Formula & System & Functional & Remark & Energy of formation from the perovskites, 0.875 CaTiO3 + 0.125 LaAlO3 [meV per formula unit] \\
\hline
perovskite CaTiO3:La,Al (1 La_Ca + 1 Al_Ti per 8 f.u.) & disorder modeled by one quasirandom supercell at zero stress & HSE06 on r2SCAN+rVV10 geometries & not checked against measurements & 24.3 \\